Calculated properties

GaVO4 (I-4) by r2SCAN meta-GGA => Raman shift Δν̃ of the most intense peak 279 cm^-1, percentage share of the strongest Raman line in the spectrum's area 30, scattering efficiency of the strongest Raman line 98 ×10⁻⁹ per cm per sr, Raman efficiency (total) 330 ×10⁻⁹ per cm per sr, average electronic permittivity ε_el 2.79
Ca₁₀V₆O₂₅ (P-6) by r2SCAN meta-GGA => Raman shift Δν̃ of the most intense peak 882 cm^-1, percentage share of the strongest Raman line in the spectrum's area 26, scattering efficiency of the strongest Raman line 180 ×10⁻⁹ per cm per sr, Raman efficiency (total) 720 ×10⁻⁹ per cm per sr, average electronic permittivity ε_el 3.36
α-Na₂UO₄ by r2SCAN meta-GGA => Raman shift Δν̃ of the most intense peak 703 cm^-1, percentage share of the strongest Raman line in the spectrum's area 36, scattering efficiency of the strongest Raman line 420 ×10⁻⁹ per cm per sr, Raman efficiency (total) 1200 ×10⁻⁹ per cm per sr, average electronic permittivity ε_el 3.58
MoTeSe (R3m) by r²SCAN+rVV10 and r²SCAN => Raman shift Δν̃ of the most intense peak 205 cm^-1, percentage share of the strongest Raman line in the spectrum's area 84, scattering efficiency of the strongest Raman line 8400 ×10⁻⁹ per cm per sr, Raman efficiency (total) 10000 ×10⁻⁹ per cm per sr, average electronic permittivity ε_el 14.61
Be₂SeS (I-42d) by r2SCAN meta-GGA => Raman shift Δν̃ of the most intense peak 551 cm^-1, percentage share of the strongest Raman line in the spectrum's area 35, scattering efficiency of the strongest Raman line 110 ×10⁻⁹ per cm per sr, Raman efficiency (total) 310 ×10⁻⁹ per cm per sr, average electronic permittivity ε_el 5.29
Fe₃GaGe₂ (P6/mmm) by r2SCAN meta-GGA => Raman shift Δν̃ of the most intense peak 164 cm^-1
SrPt2 (Fd-3m) by r2SCAN meta-GGA => Raman shift Δν̃ of the most intense peak 150 cm^-1
ZnTe (P63mc) by r²SCAN+rVV10 and r²SCAN => Raman shift Δν̃ of the most intense peak 180 cm^-1, percentage share of the strongest Raman line in the spectrum's area 17, scattering efficiency of the strongest Raman line 7.5 ×10⁻⁹ per cm per sr, Raman efficiency (total) 45 ×10⁻⁹ per cm per sr, average electronic permittivity ε_el 7.78 [expt.: ZnTe (sphalerite, F-43m): electronic permittivity = 7.28]
Ga₃AlP₄ (I-42m) by r2SCAN meta-GGA => Raman shift Δν̃ of the most intense peak 353 cm^-1, percentage share of the strongest Raman line in the spectrum's area 45, scattering efficiency of the strongest Raman line 320 ×10⁻⁹ per cm per sr, Raman efficiency (total) 720 ×10⁻⁹ per cm per sr, average electronic permittivity ε_el 8.82
Ga₂Se₂S (Cc) by r2SCAN meta-GGA => Raman shift Δν̃ of the most intense peak 170 cm^-1, percentage share of the strongest Raman line in the spectrum's area 45, scattering efficiency of the strongest Raman line 2000 ×10⁻⁹ per cm per sr, Raman efficiency (total) 4400 ×10⁻⁹ per cm per sr, average electronic permittivity ε_el 6.25
Li2CaSiO4 (I-42m) by r2SCAN meta-GGA => Raman shift Δν̃ of the most intense peak 816 cm^-1, percentage share of the strongest Raman line in the spectrum's area 58, scattering efficiency of the strongest Raman line 41 ×10⁻⁹ per cm per sr, Raman efficiency (total) 71 ×10⁻⁹ per cm per sr, average electronic permittivity ε_el 2.90
CaAu₂GeS₄ (I222) by r²SCAN+rVV10 and r²SCAN => Raman shift Δν̃ of the most intense peak 319 cm^-1, percentage share of the strongest Raman line in the spectrum's area 42, scattering efficiency of the strongest Raman line 2500 ×10⁻⁹ per cm per sr, Raman efficiency (total) 6000 ×10⁻⁹ per cm per sr, average electronic permittivity ε_el 6.26